| Formula | Functional | Formation energy ΔEf from strain-free parent binaries [meV per cation] |
|---|---|---|
| impurity atom of sulfur in the Al48N48 lattice | HSE (32% exact exchange) | 0 |